Calculated properties

According to rVV10, a Sb_Te center in Ti3S5Te (P3m1) (site fraction 1/4) has an energy of substitution of 0.72 eV.
At the HSE06 level, a Se_P center in ordered In0.75Ga0.25P0.25Sb0.75 (R3m) (site fraction 1/4) (remark: doubtful: it includes the strain energy of another functional's geometry) shows an energy of substitution of -0.22 eV.
At the SevenNet-l3i5 (machine-learned potential) level, a Cu_Pd center in Mg2PdO4 (Cmmm) (site fraction 1/4) shows an energy of substitution of 0.40 eV.
According to SevenNet-l3i5 (machine-learned potential), a Pb_Bi center in Zr6PdBi2 (P31m) (site fraction 1/6) has an energy of substitution of 0.44 eV.
According to r2SCAN+D3(BJ), a Ca_Sc center in LiSc2RuO6 (P2_1/c) (site fraction 1/8) (remark: not the ground state; doubtful: it includes the strain energy of another functional's geometry) has an energy of substitution of 3.03 eV.
According to r2SCAN, a Zr_Hf center in CaHf2Ir2 (I4/mmm) (site fraction 1/10) has an energy of substitution of 0.13 eV.
At the OFR2 level, a Mo_Hf center in HfPdCuGa (F-43m) (site fraction 1/8) (remark: doubtful: it includes the strain energy of another functional's geometry) shows an energy of substitution of 2.19 eV.
At the r2SCAN level, a Ni_Pd center (site 2 of 4) in LaY2Pd9 (P4/mmm) (site fraction 1/18) shows an energy of substitution of 1.17 eV.
According to r2SCAN+rVV10, a Cl_Se center (site 2 of 4) in Zn7S3Se4 (R3m) (site fraction 1/12) has an energy of substitution of 1.52 eV.
According to PBEsol, a Zn_In center in MgAgCuIn (F-43m) (site fraction 1/8) (remark: doubtful) has an energy of substitution of -0.15 eV.
According to PBEsol, Hg substituting for Al in Ca4Al6O13 (I-43m) (1 in 12) has an energy of substitution of 9.40 eV.
According to vdW-DF3-opt2, an As_Te center in SbTeBr (P3m1) (site fraction 1/9) (remark: doubtful: it includes the strain energy of another functional's geometry) has an energy of substitution of 0.88 eV.
At the BEEF-vdW level, a Mn_Rh center in RhTeBr (P3m1) (site fraction 1/9) shows an energy of substitution of 0.11 eV.
According to LDA, a Rh_Sn center in pyrite-type SnO2 (site fraction 1/16) (remark: doubtful: it includes the strain energy of another functional's geometry) has an energy of substitution of 3.62 eV.
At the rMS-RPBEl level, a Nb_Sc center (site 2 of 3) in Sc5Ru4Rh (P4/mmm) (site fraction 1/20) (remark: doubtful: it includes the strain energy of another functional's geometry) shows an energy of substitution of -0.71 eV.
At the HSE06 level, a Sb_Sn center in Mg2Sn2GeO8 (C2/m) (site fraction 1/4) shows an energy of substitution of 2.38 eV.
According to HSE06, a Sc_Ca center in CaZnPtGe2 (I-4m2) (site fraction 1/5) (remark: doubtful: it includes the strain energy of another functional's geometry) has an energy of substitution of 0.09 eV.
At the r2SCAN level, a Sn_Cu center in B2 PdCu (Pm-3m) (site fraction 1/16) shows an energy of substitution of -1.83 eV.
According to PBEsol, a P_O center (site 4 of 5) in Bi2Se3O10 (C2/c) (site fraction 1/20) has an energy of substitution of 4.15 eV.
At the r2SCAN level, Hf substituting for Nb (4-fold site) in Nb5Si3 (Fmmm) (1 in 20) shows an energy of substitution of -0.04 eV.
According to MACE-MPA-0 (machine-learned potential), a Ta_Nb center in NbSn5 (Pmma) (site fraction 1/4) (remark: doubtful: it relaxed to a cell whose proportions differ from the given one's by over 8%) has an energy of substitution of 0.57 eV.
According to r2SCAN, a Se_Cl center (site 1 of 2) in Cs2NbOCl5 (I4mm) (site fraction 1/20) has an energy of substitution of 3.18 eV.
At the r2SCAN level, a Ba_K center in K2Sc2As2O (I4/mmm) (site fraction 1/10) shows an energy of substitution of -1.20 eV.
According to LDA, a Bi_Te center in Cu2ZnSiS2Te2 (Fmm2) (site fraction 1/8) (remark: doubtful: it includes the strain energy of another functional's geometry) has an energy of substitution of 1.11 eV.